Silver at the palladium position in Zr₃PtPd₂Zn₃ [P31m] (on 1 of 6 sublattice sites) was studied in PBEsol, where its density of states within about 0.4 eV of the Fermi level equals 0.709 states/eV per atom.
Calcium at the magnesium position in Mg₃Y₃Au₂Al [P31m] (on 1 of 9 sublattice sites) was studied in OFR2, where its density of states within about 0.4 eV of the Fermi level equals 0.622 states/eV per atom.
Magnesium at the zinc position in SrPtZn [P6₃/mmc] (on 1 of 8 sublattice sites) was studied in vdW-DF2 (remark: doubtful), where its density of states within about 0.4 eV of the Fermi level equals 0.347 states/eV per atom.
Within PBEsol, platinum at the rhodium position (site 2 of 2) in Ru₃Rh₂Co₇ [P3m1] (x_Pt = 25%) is found to have a density of states within about 0.4 eV of the Fermi level of 1.141 states/eV per atom, a spin polarisation near the Fermi level of -12.18 % and a largest spin moment on one atom of 1.792 μB.
ordered Ta₀.₅Nb₀.₅S₂ [Pm] was studied in LDA (remark: doubtful: the cells may differ in a second way, such as a distortion that only some of them made, so their differences needn't come from the stated change), where its density of states within about 0.4 eV of the Fermi level equals 0.665 states/eV per atom.
A neutral germanium-on-niobium antisite (site 1 of 2) in Nb₄GeSe₈ [P-1] (periodic cell with 26 atoms) was studied in LDA, where its density of states within about 0.4 eV of the Fermi level equals 0.435 states/eV per atom.
Within HSE06, palladium at the ruthenium position in Ca₂RuIr₃Si₄ [P-4m2] (on 1 of 4 sublattice sites) is found to have a density of states within about 0.4 eV of the Fermi level of 0.335 states/eV per atom.
Within HSE06, niobium at the vanadium position in L12 VCo₃ (on 1 of 8 sublattice sites) is found to have a density of states within about 0.4 eV of the Fermi level of 0.353 states/eV per atom.
Gold at the platinum position (10-fold site) in orthorhombic Pt₃Si (x_Au = 4.17%) was studied in HSE06, where its density of states within about 0.4 eV of the Fermi level equals 0.228 states/eV per atom.
The neutral selenium vacancy (site 3 of 4) in TiPt₃Se₈ [P-3m1] (periodic cell with 36 atoms) was studied in MS0, where its density of states within about 0.4 eV of the Fermi level equals 0.266 states/eV per atom.
Within r2SCAN, tungsten at the tantalum position (site 1 of 3) in Hf₂Ta₅C₇ [R-3m] (x_W = 5%) is found to have a density of states within about 0.4 eV of the Fermi level of 0.267 states/eV per atom.
rock salt scandium monosulfide [Fm-3m] was studied in r2SCAN, where its density of states within about 0.4 eV of the Fermi level equals 0.506 states/eV per atom.
Sulfur at the tellurium position in HfPtSe₂Te₂ [P-3m1] (on 1 of 8 sublattice sites) was studied in HSE06, where its density of states within about 0.4 eV of the Fermi level equals 0.094 states/eV per atom.
Within PBEsol, Ir3RhSn2 [Pmn21] is found to have a density of states within about 0.4 eV of the Fermi level of 0.605 states/eV per atom, a shear modulus (Hill average) of 82.34 GPa, a Young's modulus (Hill average) of 221.3 GPa, an energy of mixing from Rh2Sn and Ir2Sn in the Pnma structure of 3.841 meV/atom, a Poisson's ratio (Hill average) of 0.344 and a longitudinal speed of sound in a polycrystal of 4.635 km/s.
Within PBEsol, Au substituting for Ni in Rh2NiAl [Fm-3m] (1 in 8) is found to have a density of states within about 0.4 eV of the Fermi level of 1.051 states/eV per atom, a spin polarisation near the Fermi level of -33.88 %, a net spin moment of the cell of 12.14 μB and a largest spin moment on one atom of 0.890 μB.
Within rev-vdW-DF2, ScFe₂GeC [Cmcm] is found to have a density of states within about 0.4 eV of the Fermi level of 0.772 states/eV per atom, a spin polarisation near the Fermi level of -34.70 % and a largest spin moment on one atom of 0.747 μB.
Within HSE06, silicon at the arsenic position (next to 1 Al and 3 Ga) in Ga₂Al₄N₃As₃ [P3m1] (on 1 of 9 sublattice sites) is found to have a density of states within about 0.4 eV of the Fermi level of 0.079 states/eV per atom.
The neutral nitrogen vacancy (site 4 of 7) in Hf₂Zr₄TiN₇ [Cm] (periodic cell with 42 atoms) was studied in BEEF-vdW, where its density of states within about 0.4 eV of the Fermi level equals 0.360 states/eV per atom.
TiPd2SiGe [I4mm] was studied in PBEsol, where its density of states within about 0.4 eV of the Fermi level equals 0.677 states/eV per atom.
Within r2SCAN, a neutral bismuth-on-strontium antisite (3-fold site) in Sr₈PtBi₅ [I-4] (periodic cell with 28 atoms) is found to have a density of states within about 0.4 eV of the Fermi level of 0.454 states/eV per atom.
Within r2SCAN+SOC, Zr substituting for Ti (site 1 of 3) in Ti4Ni2P3 [Amm2] (1 in 16) is found to have a density of states within about 0.4 eV of the Fermi level of 0.536 states/eV per atom.
Within SOGGA, La₄PdNi [P4/mcc] is found to have a density of states within about 0.4 eV of the Fermi level of 1.156 states/eV per atom.
Iridium at the tin position in D019 Ti₃Sn (on 1 of 6 sublattice sites) was studied in HSE12, where its density of states within about 0.4 eV of the Fermi level equals 0.563 states/eV per atom.
Within r2SCAN, nitrogen at the oxygen position in Hf₃ZrO [Pm-3m] (x_N = 12.5%) is found to have a density of states within about 0.4 eV of the Fermi level of 0.690 states/eV per atom.